| compound | theory | remark | Ir–C distance in the transition state, breaking bond [Å] | ν‡ (magnitude of the imaginary frequency, fixed slab) [cm-1] | net Bader charge of the adsorbate at the transition state [e] | zero-point energy contribution to the forward activation barrier [eV] |
|---|---|---|---|---|---|---|
| reaction Ir(cyclo[CCH2CH2CHCHCH2CH2CH])(Cp)* → Ir(Cp)* + cyclo[CCH2CH2CHCHCH2CH2CH]* on Ir(211) | rev-vdW-DF2 | the barrier may be far too high, as the path may not begin at the reactant's lowest pose | 2.77 | 45 | -0.29 | -0.12 |